Calculated properties

## GdBiNb2O8 (space group C2)
DFT (r2SCAN) results
remark: the magnetic order is undecided
max. atomic moment: 6.88 Bohr magnetons
volume magnetization μ_0M: 0.52 T
energy by which FM order is favored over the best competing order: 0.0 meV per magnetic atom

## HfCrRbF₇ (space group Cm, #8)
r2SCAN+U results
max. atomic moment: 3.16 Bohr magnetons
volume magnetization μ_0M: 0.00 T
energy by which FM order is favored over the best competing order: -4 meV per magnetic atom

## AlNi₁₆Co₆Lu₆ (space group Fm-3m, #225)
DFT-PBEsol results
max. atomic moment: 1.30 Bohr magnetons
volume magnetization μ_0M: 0.32 T
absolute DOS spin polarization at E_F: 59 %
energy by which FM order is favored over the best competing order: 21 meV per magnetic atom

## RuFeF₆ (space group R-3, #148)
r2SCAN+rVV10 results
max. atomic moment: 3.89 Bohr magnetons
volume magnetization μ_0M: 0.00 T

## KEuPdO3 (space group C2/m)
DFT (r2SCAN) results
remark: the magnetic order is undecided
max. atomic moment: 6.05 Bohr magnetons
volume magnetization μ_0M: 0.77 T
energy by which FM order is favored over the best competing order: 0.0 meV per magnetic atom

## PtMn₂ (space group I4/mmm, #139)
DFT (r2SCAN) results
max. atomic moment: 3.95 Bohr magnetons
volume magnetization μ_0M: 0.00 T
absolute DOS spin polarization at E_F: 0.0 %
energy by which FM order is favored over the best competing order: -306.3 meV per magnetic atom

## Fe₅Ti₂ (space group P6/mmm, #191)
DFT-PBE results
max. atomic moment: 2.25 Bohr magnetons
volume magnetization μ_0M: 0.99 T
absolute DOS spin polarization at E_F: 19 %

## NiMg₂KH₈ (space group P-3m1, #164)
DFT (r2SCAN) results
max. atomic moment: 0.20 Bohr magnetons
volume magnetization μ_0M: 0.03 T
absolute DOS spin polarization at E_F: 1 %
energy by which FM order is favored over the best competing order: 5 meV per magnetic atom